With transition-state theory on r²SCAN+rVV10, we obtain for the reaction NH2* + BuSH → SBu* + NH3 (BuSH = butanethiol) on α-cristobalite SiO2(101) with 4.9 NH2 per nm² (1.63 nm² cell, gas at 10 Pa) (remark: this method missed its lab check on sticking probabilities; a higher saddle may lie on the way; the slab has a lower form; the surface is metastable, as it has a lower form) a log10 of the net rate per site in s⁻¹, ignoring competing reactions (150 °C) of -7.7, a log10 of the net rate per site in s⁻¹, ignoring competing reactions (250 °C) of -6.6, a log10 of the net rate per site in s⁻¹, ignoring competing reactions (350 °C) of -5.9 and a log10 of the net rate per site in s⁻¹, ignoring competing reactions (450 °C) of -5.4.

Calculations on the reaction Ru(tmm)(CO)3 → Ru(tmm)(CO)2* + CO (Ru(tmm)(CO)3 = tricarbonyl(trimethylenemethane)ruthenium) at a full inhibitor layer of benzotriazole (bound by benzotriazole + NH2* → C6H4N3* + NH3; 3.4 per nm²), less one molecule per cell, on a-Si3N4 surface bearing 4.3 NH2 groups and 4.3 NH groups per nm² (1.16 nm² supercell, gas pressure 10 Pa) with transition-state theory on r²SCAN+rVV10 (remark: not checked against measurements; an unconfirmed saddle; its edge-sharing tetrahedra may be unusually reactive; one patch of a glass that a learned potential made; the slab has a lower form; with estimated vibrations) yield a log10 of the net rate per site in s⁻¹, ignoring competing reactions (150 °C) of -15.0, a log10 of the net rate per site in s⁻¹, ignoring competing reactions (250 °C) of -12.2 and a log10 of the net rate per site in s⁻¹, ignoring competing reactions (350 °C) of -10.2.

Calculations on the reaction [C2H3O2]* + Ru(chd)(CO)3 → [C2H3O2]Ru(chd)(CO)2* + CO (Ru(chd)(CO)3 = tricarbonyl(1,3-cyclohexadiene)ruthenium) at a full inhibitor layer of acetic acid (bound by AcOH → C2H3O2* + ½ H2; 7.6 per nm²) on clean (0001) facet of Ru (1.57 nm² supercell, gas pressure 10 Pa) with transition-state theory on r²SCAN+rVV10 (remark: not checked against measurements; an unconfirmed saddle; with estimated vibrations) yield a log10 of the net rate per site in s⁻¹, ignoring competing reactions (150 °C) of -26.6, a log10 of the net rate per site in s⁻¹, ignoring competing reactions (250 °C) of -22.3 and a log10 of the net rate per site in s⁻¹, ignoring competing reactions (350 °C) of -19.3.

Calculations on the reaction phenol → OPh* + H* (by O-H scission) on amorphous Al2O3 with 7.2 OH per nm² (1.11 nm² cell, gas at 10 Pa) with transition-state theory on r²SCAN+rVV10 (remark: this method missed its lab check on sticking probabilities; a lower path may exist; includes a surface proton's move; one patch of a glass that a learned potential made; the product can fall back, so it assumes a further step that takes 1 s; the slab has a lower form; with estimated vibrations) yield a log10 of the net rate per site in s⁻¹, ignoring competing reactions (150 °C) of -1.4, a log10 of the net rate per site in s⁻¹, ignoring competing reactions (250 °C) of -3.0, a log10 of the net rate per site in s⁻¹, ignoring competing reactions (350 °C) of -4.8 and a log10 of the net rate per site in s⁻¹, ignoring competing reactions (450 °C) of -6.1.